Computed values

Within hybrid DFT (HSE06), an iridium-for-indium substitution in bixbyite In₂O₃ (Ia-3) (charge +1, spin 1/2, on the In site with 6 O at a mean 2.18 Å, about Ci symmetry, nucleus: In with 6 O at 2.13 to 2.24 Å, 3.35 Å from the atom with the most spin, mean of 2 alike) (remark: the isotropic part lacks core polarization) is found to have an indium-115 isotropic HFC constant of -15.8 MHz and an axial component of the ¹¹⁵In hyperfine tensor, (A∥ − a_iso)/2 of 0.32 MHz. Within hybrid DFT (HSE06), a complex of a phosphorus monovacancy and a tin-for-indium substitution in zinc-blende InP (F-43m) (charge +1, spin 1/2, about Cs symmetry, nucleus: In with 4 P at 2.55 to 2.57 Å, 7.27 Å from the atom with the most spin, mean of 2 alike) (remark: this charge is never the stable one; the isotropic part lacks core polarization) is found to have an indium-115 isotropic HFC constant of 83.6 MHz and an axial component of the ¹¹⁵In hyperfine tensor, (A∥ − a_iso)/2 of 4.64 MHz.